Computed values

O at a subsurface interstitial site of Ru(10-11), the most weakly bound atom of an adsorbed layer of 15.1 O atoms/nm² (10 per cell), with the others left on the surface, most stable site 2.15 to 4.3 Å deep / rev-vdW-DF2 / vibrational frequency of O in the fixed host (lowest of three modes): 599 cm⁻¹ / vibrational frequency of O in the fixed host (middle of three modes): 613 cm⁻¹ / vibrational frequency of O in the fixed host (highest of three modes): 700 cm⁻¹
Si3H8* → SiH3SiH2SiH2* + H* over Ni/Si-terminated NiSi(111) carrying 1.9 dmap/nm², 1.54 nm² cell, dmap: 1-dimethylamino-2-propoxide / rev-vdW-DF2 (remark: this method missed its lab check on clean surfaces' barriers; an adsorbed state may be short-lived; it may split as it lands; the layer has a lower arrangement that the search missed; getting through the layer probably has a higher barrier; no saddle, as the path falls straight to the products) / energy of the proposed path's top above the adsorbed reactant: 0.14 eV
reaction Ir(MeCp)(cod)(g) + 9/2 CH3OH(g) → Ir(s) + 7 C2H4(g) + 9/2 HCHO(g), cod: 1,5-cyclooctadiene / r2SCAN+rVV10//rev-vdW-DF2 (remark: this method missed its lab check, putting depositions too far uphill) / electronic reaction energy: 7.71 eV / reaction free energy with each gas at 1 bar (200 °C): 1.97 eV / reaction free energy with each gas at 1 bar (300 °C): 0.95 eV / reaction free energy with each gas at 1 bar (400 °C): -0.06 eV
AbA-CaC-stacked bilayer of Janus H-MoSTe (Te-Mo-S, bottom to top) on MoSe2, sites lettered from the bottom, anions in capitals, strained to a common lattice / HSE06-D3(BJ) on r2SCAN+rVV10 geometries (remark: not checked against measurements; sensitive to the layer spacing, which this method didn't relax) / energy relative to AbA BcB stacking: -14.10 meV per unit cell
Cu(111) clean surface, reaction NMe2* + H* → HNMe2 (ligand's removal by adsorbed hydrogen; following HNMe2 → NMe2* + H*), 0.88 nm² cell / transition-state theory on r2SCAN+rVV10 (remark: not checked against measurements) / log10 of the rate constant of crossing the barrier in s⁻¹ (from the start of the path, 100 °C): 0.2 / log10 of the rate constant of crossing the barrier in s⁻¹ (from the start of the path, 200 °C): 3.2 / log10 of the rate constant of crossing the barrier in s⁻¹ (from the start of the path, 300 °C): 5.1 / log10 of the rate constant of crossing the barrier in s⁻¹ (from the start of the path, 400 °C): 6.4
amorphous indium gallium zinc oxide with an atomic ratio of In:Ga:Zn = 4:1:1, O atom (bonded to 3 In and 1 Zn; 3.00 Å from the defect) at an O vacancy (charge 0; the missing O was bonded to 3 In; nearest metals In at 1.7 Å, In at 2.1 Å, In at 2.5 Å, In at 3.1 Å and In at 3.1 Å) / r²SCAN (remark: such values missed their lab check; a learned potential made the glass; it may ionize in a larger cell; the sign means little, as η is near 1) / quadrupole coupling C_Q of ¹⁷O: 2.46 MHz / field-gradient asymmetry η: 0.99
near-interface O vacancy complexed with 2 H atoms at o-Hf0.5Zr0.5O2(100)/a-SiO2, 1.8 Å into the orthorhombic Hf0.5Zr0.5O2 from interface 1 / HSE (remark: one site in one model; the defect moves or rebonds away from this site; a nearby site is lower; a lower state of another sort isn't counted; not checked against measurements) / binding energy (positive if bound) relative to 2 free H atoms (charge +2 before and after): 2.41 eV
diamond-cubic Ge [Fd-3m], vacancy of Ge next to a vacancy of Ge, net spin 2 μB at charge -2 and 1 μB at charge -3 / DD-r2SCAN (remark: the spin is unsure; a lower electronic state was found; less sure for a partly filled level; from an extrapolated curve; such barriers missed their lab check, and real ones can be far lower) / classical capture barrier from the configuration-coordinate curves (electron capture at charge -2): 0.25 eV / classical capture barrier from the configuration-coordinate curves (hole capture at charge -3): 1.54 eV